compound	symmetry	method	E_f [eV atom⁻¹]
MgZn5S4Te2	R3	DFT-LDA	-0.8